Calculated properties

With ωB97M(2) with measured sublimation enthalpies and rev-vdW-DF2's formation energy of the solid, we obtain for the reaction 1/2 [Cu(iPr-amd)]2(g) + 3 Al(CH3)3(g) + 7/2 H2(g) → CuAl2(s) + Al(iPr-amd)(CH3)2(g) + 7 CH4(g) (iPr-amd: N,N'-diisopropylacetamidinate) (remark: the same calculation in ωB97M-V missed its lab check) an enthalpy of reaction at 298 K of -6.24 eV.